First-principles data

According to r²SCAN, orthorhombic TaW5As6 [Amm2] has an energy of formation of 0.1 eV/atom.

At the LDA level, a (100)-oriented surface of monoclinic La2Ni3Si2 [C2/m] (9.5 Å film) (remark: doubtful: it includes the strain energy of another functional's geometry) shows a surface energy of 1.4 J/m2.

At the MS1 level, the (100) surface of HfZrCN [I-4m2] (11.5 Å film) (remark: doubtful) shows a work function of 2.7 eV.

At the SOGGA level, a neutral Ba vacancy (site 1 of 2) in rhombohedral Ba2RhNi [R3m] (28-atom cell, from the pure elements) (remark: doubtful: it includes the strain energy of another functional's geometry) shows a defect formation energy of 2.7 eV.

At the HSE06 level, the (001) surface of Ta5WMo6 [Immm] (6.8 Å film) (remark: doubtful: it includes the strain energy of another functional's geometry) shows a surface energy of 3.2 J/m2.

At the HSE06 level, a neutral Zn antisite on the Hf site in hexagonal HfAuZn4 [P6/mmm] (36-atom cell) shows a density of states within about 0.4 eV of the Fermi level of 0.270 states/eV per atom.

At the PBEsol level, a neutral Tl vacancy in KTlAu2Te2 [P-3m1] (24-atom cell) shows a density of states within about 0.4 eV of the Fermi level of 0.127 states/eV per atom.

At the PBEsol level, a (10-10)-oriented surface of hexagonal Y2MnGa3 [P63/mmc] (14.3 Å film) shows a net moment of 0.5 μB/atom.

According to r²SCAN+rVV10, a neutral vanadium antisite on the Te site in orthorhombic Cu3VSe2Te2 [Cmm2] (32-atom cell, from the pure elements) (remark: doubtful: it includes the strain energy of another functional's geometry) has a defect formation energy of 4.4 eV.

According to r²SCAN+D3(BJ)-ATM, Y substituting for Nb in ilmenite-type LiNbO3 [R-3] (1 in 8) (remark: doubtful: it includes the strain energy of another functional's geometry) has a substitution energy of 3.2 eV.

At the r²SCAN level, a (100)-oriented surface of orthorhombic BaTeSe [Imm2] (8.7 Å film) shows a surface energy of 0.5 J/m2.

According to r²SCAN, Sr-site Ca in tetragonal SrZn2Al6 [P4/mmm] (1 in 4) has a lattice constant a of 4.086 Å, a lattice constant c of 9.833 Å, a mean distance from the doped site to its 16 nearest neighbours of 3.344 Å and a change in volume per atom of -1.055 %.